Q: What does SCC-DFTB (tight binding) give for the (311) facet of Ag (9.8 Å thick)?
A: The density of states within about 0.2 eV of the Fermi energy is 0.347 states/eV per atom.

Task: estimate the r2SCAN+rVV10 result for the (001) facet of tetragonal Rh2ZnIn5 (No. 84) (7.1 Å thick).
Answer: specific surface energy 1.45 J m-2

Task: estimate the HSE06 result for a neutral oxygen-site vacancy (site 1 of 4) in rhombohedral Sr3Al2Hf3O12 (No. 146) (40-site supercell) (remark: doubtful).
Answer: calculated widest band gap in the vicinity of the Fermi level 2.727 eV

Task: estimate the GGA-PBEsol result for a substitutional lead impurity at the indium site in hexagonal InSn (No. 187) (on 1 of 18 sublattice sites).
Answer: ΔE_sub 0.01 eV

Task: estimate the SCAN+rVV10 result for the (0001) surface of Rh3Al4 (R-3m) (20.2 Å film).
Answer: work function φ 4.66 eV

Task: estimate the HSE06 result for Sr2Ca2Pt2Pd (R3m).
Answer: calculated band gap Eg 0.00 eV

Q: What does HSEsol give for the (110) facet of cubic MgZrIrAl (No. 216) (4.5 Å thick)?
A: The calculated lowest direct bandgap is 0.446 eV.

Task: estimate the GGA-PBEsol result for a substitutional germanium impurity at the bismuth site in tetragonal Ca4BiTe2I (No. 139) (on 1 of 4 sublattice sites) (remark: doubtful).
Answer: calculated widest band gap in the vicinity of the Fermi level 0.695 eV and calculated energy gap between occupied and unoccupied states 0.000 eV